Calculated properties

Calculations on the (01-1) surface of C26H22Bi2Br6S4 in P-1 (ending in H over H and Br, from the bulk band edges) with r2SCAN+rVV10 yield a valence band maximum below the vacuum level of 5.26 eV.